Simulation summary

ordered Mg0.5Hg0.5Te [I-42d], temperature: 300 by r²SCAN+rVV10 => lattice thermal conductivity along c at 300 K by the Boltzmann equation in r2SCAN 0.72 W/(m K), rise in the lattice thermal conductivity in r2SCAN with dispersion forces at 300 K with one isotope of each element 0.8 %